formula & symmetry & functional & result \\
\hline
C15H15F2N3O4S & P-1 & r2SCAN+rVV10 & mean atomic volume 9.7 A^3/atom \\
AuBi & Fm-3m & r2SCAN+rVV10 & density of electronic states at εF 0.46 per eV per atom \\
Ag4Ge2Te5 & R-3m & r2SCAN+rVV10 & average Bader charge of Ag 0.14 e; average Bader charge of Ge 0.45 e; average Bader charge of Te -0.29 e \\
CuO4Tc & Cmcm & DFT (r2SCAN) & effective mass of electrons 0.82 m_0 \\